HSE06 gives the (100) surface plane of Ba2SrFeO6 (No. 87) (5.9 Å thick layer) a theoretical band gap of 1.21 eV. HSE06 predicts that Cr substituting for W (site 3 of 3) in Ta6W5Al (C2/m) (1 in 10) has a substitution energy of 1.21 eV. MACE-MPA-0+D3(BJ) (machine-learned potential) predicts that the point defect P_O (site 2 of 4) in BiIO4 (No. 29) (substituted fraction x = 1/16) has a substitution energy of 4.04 eV. PBEsol predicts that the (001) surface of K2Pd3Te4 (Fmmm) (20.2 Å film) has an ionization energy of 3.48 eV.